Computed values

- orthorhombic Zr3MoRu2Si3 (space group No. 38), -0.5% axial strain in the [001] direction: r²SCAN E_strained − E_unstrained 0.411 meV/atom, σ (uniaxial, tension positive) -1.389 GPa
- orthorhombic Y3Cu4Ge4 (space group No. 71), +1.5% axial strain in the [001] direction: HSE06 (remark: doubtful: the average over energy may be far from the value at the Fermi level itself, and can even change the other way) mean density of states in a window of roughly ±0.4 eV centred on EF 0.174 states/eV per atom